DFT results

Compound  Symmetry  Functional  B_0 [GPa]
rhombohedral Bi3Mn2  R-3c  r2SCAN meta-GGA  49
monoclinic Sn2CoFe  P2/m  r2SCAN meta-GGA  107
CaPd4Bi2  P42/mnm  r2SCAN meta-GGA  95
monoclinic Pd3Sr2Si2  C2/m  r2SCAN meta-GGA  70
VFe2Pd6  Fmmm  r2SCAN meta-GGA  171
monoclinic VMgP2O7  P2_1/c  r2SCAN+U  125
Li2NiO2  P-3m1  r2SCAN+U  129
cubic Zn6Hf6N  Fd-3m  r2SCAN meta-GGA  124